First-principles data

| formula | symmetry | functional | remark | energy of mixing from MgHg2S3 and MgHg2Se3 in the Imm2 structure [meV/atom] |
|---|---|---|---|---|
| Mg2Hg4Se5S | #8 | SOGGA | - | -3.509 |
| Mg2Hg4Se3S3 | #1 | optB86b-vdW | doubtful: it includes the strain energy of another functional's geometry | -4.514 |